DFT results

ZrHf$_{2}$S in Cmcm, No. 63 by BEEF-vdW → formation energy from the elements -0.73 eV atom⁻¹
Ti$_{3}$Au in P4/mmm, No. 123 by r2SCAN+rVV10 (remark: doubtful: it includes the strain energy of another functional's geometry) → formation energy from the elements -0.26 eV atom⁻¹